Calculated properties

ScCoAl5 (P4/mmm), Au substituting for Co, 1 in 4
functional: LDA
density of states N(E) averaged over approximately E_F ± 0.4 eV: 0.327 states/eV per atom

ZrMoSe3Te (P3m1), S substituting for Se (site 3 of 3), 1 in 12
functional: LAK
density of states N(E) averaged over approximately E_F ± 0.4 eV: 0.350 states/eV per atom

Ge1 Si4 Sn1 (P-3m1, #164), neutral silicon-on-tin antisite, 36-atom cell
functional: PBEsol
density of states N(E) averaged over approximately E_F ± 0.4 eV: 0.125 states/eV per atom

Al4 Pt3 Rh1 (R3, #146), aluminum-site zinc (next to 6 Al, 5 Pt and 2 Rh), 1 in 16
functional: PBEsol
density of states N(E) averaged over approximately E_F ± 0.4 eV: 0.423 states/eV per atom

B4 Hf5 Nb1 (P4/m, #83)
functional: mBEEF
density of states N(E) averaged over approximately E_F ± 0.4 eV: 0.691 states/eV per atom
mixing enthalpy with respect to P4/mbm Nb₃B₂ and P4/mbm Hf₃B₂: -11.69 meV per atom

Ta3Mo (Fm-3m)
functional: OFR2
density of states N(E) averaged over approximately E_F ± 0.4 eV: 1.097 states/eV per atom

C5 Ta2 W3 (P-6m2, #187)
functional: r2SCAN
density of states N(E) averaged over approximately E_F ± 0.4 eV: 0.400 states/eV per atom

Bi2 Cd1 (I4₁22, #98), cadmium-site silver, 1 in 8
functional: r2SCAN+SOC
density of states N(E) averaged over approximately E_F ± 0.4 eV: 0.330 states/eV per atom

CaNi2AlGa (F222)
functional: HSE06
density of states N(E) averaged over approximately E_F ± 0.4 eV: 0.386 states/eV per atom

Sc2NbZn (P4/mmm), Mo substituting for Nb, 1 in 8
functional: r2SCAN+SOC
remark: doubtful: the average over energy may be far from the value at the Fermi level itself, and can even change the other way
density of states N(E) averaged over approximately E_F ± 0.4 eV: 0.847 states/eV per atom

As1 Ti2 (P31m, #157), titanium-site scandium (12-fold site), 1 in 18
functional: r2SCAN
density of states N(E) averaged over approximately E_F ± 0.4 eV: 0.822 states/eV per atom

Ca2RhIn3 (P63/mmc), neutral Ca vacancy, 36-atom cell
functional: PBEsol
density of states N(E) averaged over approximately E_F ± 0.4 eV: 0.542 states/eV per atom

Co5 Fe2 Ni5 (C2/m, #12)
functional: r2SCAN
density of states N(E) averaged over approximately E_F ± 0.4 eV: 0.775 states/eV per atom
spin polarisation of the electronic states near the Fermi level: -65.18 %
maximum site-projected spin moment: 3.041 μB

Cu1 Rh3 (C2/m, #12), neutral rhodium-site vacancy (site 2 of 3), 32-atom cell
functional: PBEsol
density of states N(E) averaged over approximately E_F ± 0.4 eV: 1.470 states/eV per atom

Al1 C2 Nb4 Zn1 (P-6m2, #187)
functional: HSEsol
density of states N(E) averaged over approximately E_F ± 0.4 eV: 0.366 states/eV per atom

Hf1 S2 Se1 Te3 Zr2 (Cm, #8)
functional: HSE12s
density of states N(E) averaged over approximately E_F ± 0.4 eV: 0.133 states/eV per atom

Y7Pt2Se2 (Imm2)
functional: OFR2
density of states N(E) averaged over approximately E_F ± 0.4 eV: 0.808 states/eV per atom

MoPt2Si3 (Pmc21), W substituting for Mo, 1 in 4
functional: r2SCAN
density of states N(E) averaged over approximately E_F ± 0.4 eV: 0.193 states/eV per atom

Ge3 La2 Mg6 (P-62m, #189)
functional: HSE06
density of states N(E) averaged over approximately E_F ± 0.4 eV: 0.148 states/eV per atom

cubic V₄GaSe₈, vanadium-site iron, 25% Fe
functional: LDA
density of states N(E) averaged over approximately E_F ± 0.4 eV: 0.531 states/eV per atom
spin polarisation of the electronic states near the Fermi level: -11.57 %
total spin moment per cell: 2.21 μB
maximum site-projected spin moment: 0.608 μB

Bi2 Hf3 V1 Zr3 (P31m, #157), neutral native vanadium interstitial, 27-atom cell
functional: BLYP
remark: doubtful: the average over energy may be far from the value at the Fermi level itself, and can even change the other way
density of states N(E) averaged over approximately E_F ± 0.4 eV: 0.895 states/eV per atom

Al7 Ca3 Mg2 (C2/m, #12), aluminum-site gallium (6-fold site), 1 in 21
functional: HSE06
density of states N(E) averaged over approximately E_F ± 0.4 eV: 0.361 states/eV per atom

Ge3 Zr5 (P6₃/mcm, #193), zirconium-site tantalum (15-fold site), 5% Ta
functional: vdW-DF2
density of states N(E) averaged over approximately E_F ± 0.4 eV: 0.602 states/eV per atom

Zr2MoCu (Fm-3m), neutral H interstitial, 32-atom cell
functional: r2SCAN+rVV10
density of states N(E) averaged over approximately E_F ± 0.4 eV: 0.676 states/eV per atom